Calculated properties

We ran HSE06@PBE on the (11-20) surface of CdZnTe2 (P3m1) (6.7 Å film) and found that its ionization potential is 5.95 eV. When ScAlN2 (P4/mmm) is calculated with GGA-PBEsol, the bulk modulus is 227 GPa. When a neutral vacant Si site (next to 3 Mo, 5 Si and 2 W) in VWMo2Si8 (I-4m2) (relative to the pure elements, supercell of 24 atoms) is calculated with r²SCAN (remark: doubtful: it includes the strain energy of another functional's geometry), the formation energy is 2.98 eV. We ran AM05 on Ba2NaAgCu2O4 (P-1) and found that its mean electron effective mass is 1.07 electron masses. When the (111) surface of L12 Fe3Pt (Pm-3m) (4.2 Å film) is calculated with EAM (force field), the surface energy is 2.10 J/m². When Cl incorporated on the O sublattice (site 1 of 4) in Mg6CdO7 (R-3m) (x_Cl = 4.76%) is calculated with GGA-PBEsol (remark: doubtful), the net spin moment of the cell is 0.118 μB and the largest spin moment on one atom is 0.009 μB. When a nanosheet of ZrSeTe (P3m1) (4 monolayers) is calculated with PBE+D3(BJ), the calculated band gap is 0.00 eV. When Bi incorporated on the Mo sublattice in Chevrel-phase BaMo6S8 (x_Bi = 16.7%) is calculated with AM05, the density of states within about 0.4 eV of the Fermi level is 0.414 states/eV per atom. We ran GGA-PBE on a Pd2In3(10-10) slab (P-3m1) (t_film = 4.0 Å) and found that its density of states within about 0.2 eV of the Fermi level is 0.840 states/eV per atom. We ran HSEsol on a SnSi2CGe2(11-20) slab (P3m1) (t_film = 7.6 Å) and found that its calculated smallest direct gap is 0.490 eV. We ran GGA-PBE on a nanosheet of Sb4SeTe5 and found that its lattice constant a is 4.268 Å, its lattice constant b is 7.386 Å and its height between the outermost atoms is 7.410 Å. We ran GGA-PBE on a HfTiN(100) slab (Cmmm) (t_film = 10.4 Å) and found that its calculated band gap is 0.00 eV. We ran HSE06@PBE on a slab cut parallel to the (010) plane of BaSnS2 (about 12 Å thick, with strontium in place of the outermost barium) and found that its ionization potential is 4.42 eV. When an In4GaAs2Bi3(100) slab (I-4m2) (t_film = 9.2 Å) is calculated with r²SCAN, the surface energy is 0.35 J/m². We ran GGA-PBE on a slab cut parallel to the (100) plane of Ti2Mo3 (~13 Å thick ({211} of the parent cubic lattice), outermost Ti replaced by Ta) and found that its calculated band gap is 0.00 eV. We ran LDA on AlBN2 (P-4m2) (-1.2% biaxial strain in the (001) plane) and found that its lattice constant a is 2.743 Å and its lattice constant c is 4.134 Å.